Calculated properties

r²SCAN with a full core hole predicts that an O atom (neighbours Ga at 1.83 Å (which has 4 O), Zn at 1.94 Å (4 O), In at 2.10 Å (5 O); 3.05 Å from the defect) at an O vacancy (charge +2; the missing O was bonded to 1 In, 2 Ga and 1 Zn; nearest metals Ga at 2.1 Å, Ga at 2.2 Å, In at 2.7 Å, Ga at 3.0 Å and Zn at 3.1 Å) in a-In–Ga–Zn–O with cation ratio In:Ga:Zn = 2:1:1 (1 eV broadening, energy scale calibrated to ZnO's measured peak) (remark: not checked against measurements; a learned potential made the glass; includes a lasting rearrangement of the glass) has a σ_peak (O K-edge absorption, 1st of 4 peaks) of 0.95 Mb, an oxygen K-edge photoabsorption cross section at peak 2 of 4 of 0.82 Mb, a σ_abs at the 3rd of 4 O K-edge peaks of 0.87 Mb and an O K-edge XAS intensity at the top of peak 4 of 4 (as a cross section) of 0.39 Mb.

rev-vdW-DF2 gives atomic F adsorbed on Rh(211) a d(F_ads–Rh_surf), shortest of 2.10 Å.

r²SCAN+rVV10//rev-vdW-DF2 gives the elementary step (CH3)2NNH2* → CH3N(CH2)NH2* + H* on EtCp-covered Ru(0001) (1.9 EtCp nm⁻²) (1.59 nm² cell) (remark: the same calculation in rev-vdW-DF2 missed its lab check on clean surfaces' barriers) a barrier height from the adsorbed reactant to the transition state of 0.72 eV.

GGA-PBEsol predicts that zinc at the aluminum position (ZnAl) in θ-copper dialuminide (I4/mcm) (remark: not checked against measurements) has a P_min, lowest principal value of the elastic dipole tensor P_ij (P > 0 for expansion) of -1.9 eV, a middle principal value of the elastic dipole tensor P_ij (positive = expands the crystal) of -0.6 eV and a highest principal component of the elastic dipole tensor, P_max (positive for expansion of the host) of 0.2 eV.

scalar-relativistic r²SCAN predicts that a pair of neutral Na and Te atoms in vacuum (lowest electronic state found) has an ε_HOMO(R = 1.3 Å) of -4.91 eV, an ε_HOMO(R = 1.4 Å) of -4.91 eV, an ε_HOMO(R = 1.5 Å) of -4.95 eV, an ε_HOMO(R = 1.6 Å) of -5.06 eV, an ε_HOMO(R = 1.8 Å) of -4.98 eV and an ε_HOMO(R = 2 Å) of -4.72 eV.

r²SCAN with HSE06 band edges predicts that arsenic at the oxygen position (AsO) in zircon-type ZrSiO4 (remark: an unsure finite-size correction; the host's gap may be too narrow; this method missed its lab check) has a trap level E_t − E_v (5+/3+) of 2.40 eV, a trap depth E_c − E_t (5+/3+) of 4.05 eV, a trap level E_t − E_v (3+/1+) of 2.73 eV and a trap depth E_c − E_t (3+/1+) of 3.72 eV.

r²SCAN gives a technetium interstitial defect (Tc_i) in silicon-I (net spin 0 μB at charge +1 and 1 μB at charge 0) (remark: such barriers missed their lab check, and real ones can be far lower) an E_b,p (classical, CC diagram, q = 0 before capture) of 2.10 eV and an E_b (Marcus), hole capture, q = 0 of 2.04 eV.

HSE06 on r²SCAN geometries predicts that an O atom (bonded to 3 In; 3.03 Å from the defect) at interstitial H (charge +1; as a hydroxyl; nearest metals In at 2.5 Å, Ga at 2.5 Å, Zn at 2.5 Å, In at 2.5 Å and In at 3.0 Å) in amorphous InGaZnO4 (remark: such values missed their lab check; a learned potential made the glass) has an electric quadrupole coupling constant C_Q of the O-17 nucleus of 5.57 MHz.

harmonic transition-state theory on RPBE//rev-vdW-DF2 gives the reaction SiH2Cl* → SiH2* + Cl* on Mo(110) (remark: the saddle is mainly another motion than the bond's breaking) a log10(k_1/s⁻¹), forward step, T = 200 °C of 6.7, a log10(k_1/s⁻¹), forward step, T = 300 °C of 7.7, a log10(k_1/s⁻¹), forward step, T = 400 °C of 8.4 and a log10 of the reverse reaction rate per site in s⁻¹ at unit coverages and 300 °C of 2.0.

ωB97M-V//r²SCAN+rVV10 gives the reaction SiF4(g) → SiF3* + F* (dissociative adsorption; SiF3 goes to the C atom and F to the Si atom) at an atom of a step's edge and a top atom bonded to it (bare Si and bare C) on otherwise H-covered 4H-SiC(000-1) with bilayer steps (2.62 nm² cell) (remark: not checked against measurements) a reaction energy relative to the separated reactants of -3.65 eV.

rev-vdW-DF2 gives the dissociation of adsorbed CHCHCCH into adsorbed CHCCHC and H on Ir(211) (remark: not checked against measurements) a Δ_rE for separately adsorbed species of -0.02 eV.

r²SCAN+rVV10 predicts that the reaction Si-N + HF → Si-F + H-N of one molecule with one Si-N bond in hydrogenated amorphous silicon carbonitride (SiCN:H) with 39% H (modelled as Si36N22C28H54) (at one 1.77 Å bond picked for a low transition state, with the attacked Si bonded to 1 H and 3 N, and the leaving N to 1 H and 2 Si at angles of 114° and 126° to the bond) (remark: the glass is a bond-switching model; the highest of 2 saddles) has a zero-point correction to E_TS, with the free gas and the empty glass as reference of 0.11 eV.

r²SCAN+rVV10 gives wurtzite AlN alloyed with Sc at 16.7% of the cation sites (stress-free, one quasi-random Al40Sc8N48 cell) a Bader charge of Al (average) of 2.50 e, a Bader charge of Sc (average) of 1.89 e and a Bader charge of N (average) of -2.40 e.

HISS gives H_O in a-InZnO (In:Zn = 1:3) (mean over sites, Fermi level at the conduction band minimum, against ½O2 and ½H2) (remark: a learned potential made the glass; not checked against measurements) an energy of formation for charge state +1 of 3.45 eV.

ωB97M-V/SMD//B3LYP-D4 gives the second TS of H3PO4-promoted hydrolytic Si–O bond scission in aqueous Si(OH)3-OSi(OH)3 (a molecular model of SiO2) (3 further explicit waters, etchant at 1 mol/L, associative path; at this point: H transfer) a Wiberg bond order between the central Si and the leaving O of 0.43, an IAO charge on the central Si atom of 1.88 e and an IAO charge on the leaving O of -0.90 e.

PBE0-D3(BJ) gives the gas-phase reaction IrCp(CO)(PF3) → IrCp(CO) + PF3 (remark: not checked against measurements; a ground state's spin is unsure) a bond dissociation enthalpy, ΔH_298 of 291.6 kJ mol⁻¹ and a ΔS_rxn at 298 K and 1 bar of 188 J/(mol K).